{"formula": "rhombohedral Ni2Y2Zn15", "sg": "R-3m, rhombohedral", "xc": "r²SCAN", "V_zz(Y) [×10²¹ V/m²]": -1.31, "Y quadrupolar asymmetry parameter η_Q": 0.00, "V_zz(Ni) [×10²¹ V/m²]": -2.05, "Ni quadrupolar asymmetry parameter η_Q": 0.00, "Ni quadrupolar coupling magnitude [MHz]": 8.03, "highest pure quadrupole resonance frequency of nickel [MHz]": 4.02}